Calculated properties

[PET-OMAD-S (machine-learned potential)] (11-20) ordered InTe0.4Se0.2S0.4 surface (space group R-3m, rhombohedral), 8.3 Å film: surface energy = 0.27 J/m2
[PBEsol] ordered Ga0.6Al0.4P0.2As0.8 (space group Cm, monoclinic): volume = 22.2 Å³/atom
[r2SCAN] K2TiRuO6 (space group Fm-3m, cubic), neutral O monovacancy, 40-atom cell: mean outward shift of the defect site's first shell of neighbours = 0.138 Å, largest shift of a host atom = 0.173 Å
[r2SCAN] GaVO4 (gallium vanadate) (space group Cmcm, orthorhombic): calculated band gap = 3.56 eV
[r2SCAN+SOC] Cu8Sb (space group I4/mmm), neutral B interstitial, 27-atom cell, Cu-rich (remark: doubtful: it includes the strain energy of another functional's geometry): defect formation energy = 1.57 eV
[HSE06] Ba2AgSbO6 (space group I4/m, tetragonal): elastic constant C44 = 20.36 GPa, Poisson's ratio (Hill average) = 0.335, longitudinal speed of sound in a polycrystal = 4.936 km/s, transverse speed of sound in a polycrystal = 2.459 km/s, elastic Debye temperature = 336.8 K
[MS-B86bl] (100) BaTeSe surface (space group Imm2, orthorhombic), 8.7 Å film (remark: doubtful: it includes the strain energy of another functional's geometry): surface energy = 0.37 J/m2
[r2SCAN] SrPt2GaAl (space group I-4m2), (100) surface, 4.2 Å film: surface energy = 1.14 J/m2
[HSE12] ZrTiSn, (001) film, about 8 Å thick (on the ordered crystal's own axes): net moment = 0.68 μB/atom
[HSE06] (010) pyrite-type palladium diselenide surface, 15.0 Å film: calculated band gap = 0.00 eV; vs measured: PdSe2 (orthorhombic, Pbca): band gap 0.4 eV (polycrystal, thermal gap, p-type)
[HSE06] TaIrCu2Ni2 (space group Imm2): longitudinal speed of sound in a polycrystal = 5.165 km/s, transverse speed of sound in a polycrystal = 2.640 km/s, elastic Debye temperature = 381.9 K
[r2SCAN] TiVInC (space group P63mc, hexagonal): density of states within about 0.2 eV of the Fermi level = 0.598 states/eV per atom
[r2SCAN+rVV10] MnGa5 (space group I4/mcm, tetragonal), Ge substituting for Ga (9-fold site), 1 in 20 (remark: doubtful): net spin moment of the cell = 9.912 μB
[LDA] Sc3CoAl5 (space group Amm2, orthorhombic): density of states within about 0.4 eV of the Fermi level = 0.559 states/eV per atom
[vdW-DF2] Cr2NbMoN4 (space group P3m1, trigonal), neutral N self-interstitial, 32-atom cell, from the pure elements (remark: doubtful: it includes the strain energy of another functional's geometry): defect formation energy = 3.86 eV
[PBEsol] UBi2 (uranium dibismuthide) (space group P4/nmm, tetragonal) (remark: not the ground state): net moment = 0.67 μB/atom
[PBEsol] Ti4TaMn (space group C2/m, monoclinic): density of states within about 0.2 eV of the Fermi level = 0.973 states/eV per atom
[PBEsol] Ba2Fe2OS2F2 (space group I4/mmm, tetragonal): density of states within about 0.4 eV of the Fermi level = 0.454 states/eV per atom, spin polarisation near the Fermi level = -31.73 %, largest spin moment on one atom = 3.144 μB
[HSE06] Y6GaTe5 (space group C2/m, monoclinic), neutral Y monovacancy (site 1 of 2), 36-atom cell: density of states within about 0.4 eV of the Fermi level = 0.316 states/eV per atom
[HSE06] CsH2N, (110) slab, about 10 Å thick (on the ordered crystal's own axes): calculated band gap = 2.76 eV
[HSE06] AuCu3In (space group Imma, orthorhombic) (remark: doubtful: it includes the strain energy of another functional's geometry): energy of formation = -0.09 eV/atom
[MS-B86bl] (110) Heusler Ni2CuSb surface, 4.2 Å film: calculated band gap = 0.00 eV
[PBEsol] FeNiPt (space group Cmcm, orthorhombic): volume = 12.5 Å³/atom
[WC] BaNiPtP3 (space group P21/c): calculated band gap = 0.00 eV
[vdW-DF2] (001) RuGeSi surface (space group P4/nmm, tetragonal), 10.7 Å film (remark: doubtful: it includes the strain energy of another functional's geometry): surface energy = 0.46 J/m2
[HSE06] (100) V5Mo7 surface (space group C2/m, monoclinic), 19.4 Å film: calculated band gap = 0.00 eV
[HSE06] Ca2RhAgN (space group P4/mmm, tetragonal), Zr substituting for Ca, 1 in 12: density of states within about 0.4 eV of the Fermi level = 0.316 states/eV per atom
[r2SCAN] Mg3RhPd2Ga3 (space group P-62m, hexagonal), Li substituting for Mg, 1 in 9: density of states within about 0.4 eV of the Fermi level = 0.393 states/eV per atom
[r2SCAN] (010) SnSi3CGe3 surface (space group Amm2, orthorhombic), 8.2 Å film: calculated band gap = 0.00 eV
[DD-RSH-CAM] Mg2SiO4 (magnesium orthosilicate) (space group Cmc21, orthorhombic): calculated widest gap near the Fermi level = 8.877 eV, calculated gap between filled and empty levels = 8.877 eV; vs measured: Mg2SiO4 (forsterite, Pnma): band gap 8.4 eV (single crystal)
[LDA] L12 AuCu3 (space group Pm-3m), Pd substituting for Au, 1 in 8: density of states within about 0.4 eV of the Fermi level = 0.276 states/eV per atom
[r2SCAN] Ti6AuGa5 (space group Immm, orthorhombic), W substituting for Ti (next to 2 Au, 6 Ga and 4 Ti), 1 in 18: density of states within about 0.4 eV of the Fermi level = 0.710 states/eV per atom